Simulation summary

Nb1 O12 P2 S1 Y1 (Cc) by DFT (r2SCAN) -> field gradient Vzz (S) -2.45 ×10²¹ V/m², field gradient's asymmetry (S) 0.47, quadrupole coupling size (S) 4.12 MHz, highest NQR line (S) 2.13 MHz
Y2NbRuSi2 (P-4m2) by DFT (r2SCAN) -> states at the Fermi level 0.57 per eV per atom
Cs1 Cu1 Se2 Te1 Zr1 (Cmcm) by r²SCAN+rVV10 -> field gradient Vzz (Cs) -7.47 ×10²¹ V/m², field gradient's asymmetry (Cs) 0.63, quadrupole coupling size (Cs) 0.620 MHz, highest NQR line (Cs) 0.127 MHz, field gradient Vzz (Cu) -0.64 ×10²¹ V/m², field gradient's asymmetry (Cu) 0.05
La2 Te4 Y1 (I$\bar{4}$2d) by r²SCAN+rVV10 -> states at Fermi level with spin-orbit coupling 0.80 per eV per atom